DFT results

r²SCAN gives SrCaTe4 (P4/nbm) (+1.6% uniaxial strain along [110], other dimensions held) a strain-induced change in total energy of 2.452 meV/atom and a uniaxial stress (tension positive) of 1.507 GPa.

r²SCAN predicts that KYIn2Cl6 (R3) (+4.5% shear strain between [1-100] and [0001]) has a strain-induced change in total energy of 1.168 meV/atom and a tangential stress of 0.258 GPa.

PET-OMAD-S (machine-learned potential) predicts that MgPd5Al4 (P4/mmm) (-2% biaxial strain in the (100) plane) has a strain-induced change in total energy of 3.651 meV/atom and a mean in-plane stress σ_∥ (positive = tensile) of -2.024 GPa.

r²SCAN predicts that Cu2HgSiSeTe3 (Cm) (+3% biaxial strain in the (100) plane, other dimensions held) has a strain-induced change in total energy of 18.38 meV/atom and a mean in-plane stress σ_∥ (positive = tensile) of 3.530 GPa.

SevenNet-0 (machine-learned potential) gives rhombohedral perovskite LaCuO3 (+1% biaxial strain in the (0001) plane) a strain-induced change in total energy of 1.663 meV/atom and a mean in-plane stress σ_∥ (positive = tensile) of 2.253 GPa.

GGA-PBEsol predicts that SnGeSe2 (C2/m) (+2% uniaxial strain along [0001], other dimensions held) has a strain-induced change in total energy of 2.589 meV/atom and a uniaxial stress (tension positive) of 1.867 GPa.

PET-OMat-S (machine-learned potential) gives CaK2Se2 (P-3m1) (-0.8% biaxial strain in the (10-10) plane) a strain-induced change in total energy of 0.301 meV/atom and a mean in-plane stress σ_∥ (positive = tensile) of -0.201 GPa.

GGA-PBEsol gives Al5Sb3Te3 (Pmm2) (+1% biaxial strain in the (001) plane) a strain-induced change in total energy of 1.260 meV/atom and a mean in-plane stress σ_∥ (positive = tensile) of 0.660 GPa.

r²SCAN predicts that FePSe (P21/c) (-1.5% uniaxial strain along [001]) has a strain-induced change in total energy of 3.701 meV/atom and a uniaxial stress (tension positive) of -5.426 GPa.

r²SCAN gives tetragonal potassium niobate (+3.6% shear strain between [110] and [001]) a strain-induced change in total energy of 2.897 meV/atom and a tangential stress of 2.864 GPa.

PET-MAD-S 1.6 (machine-learned potential) gives KAlSiO4 (I-4) (-1.5% biaxial strain in the (001) plane) a strain-induced change in total energy of 2.329 meV/atom and a mean in-plane stress σ_∥ (positive = tensile) of -1.634 GPa.

r²SCAN+D3(BJ) predicts that SnPt2S2Se4 (P3m1) (+2.4% uniaxial strain along [1-100], other dimensions held) has a strain-induced change in total energy of 5.838 meV/atom and a uniaxial stress (tension positive) of 3.597 GPa.